With r²SCAN+D3(BJ), we obtain for Zn5Cu3 in P4/mmm a density of states within about 0.2 eV of the Fermi level of 0.216 states/eV per atom.
Calculations on the cesium bismuth oxide Cs2Bi2O5 in P1 (-0.75% uniaxial strain along [100]) with MACE-MPA-0+D3(BJ) (machine-learned potential) yield an energy relative to the unstrained cell of 0.234 meV/atom and a uniaxial stress, positive in tension of -0.438 GPa.
With r²SCAN+D3(BJ)-ATM, we obtain for the zirconium aluminum boride Zr4Al7B in P-6m2 (remark: doubtful: the cell and its end members may not have kept one structure) an energy of mixing from ZrB2 and ZrAl2 in the P6/mmm structure of 158.1 meV/atom.
Calculations on the vanadium tantalum niobium carbide VTa4NbC6 in P-3m1 with LDA yield a density of states within about 0.4 eV of the Fermi level of 0.379 states/eV per atom.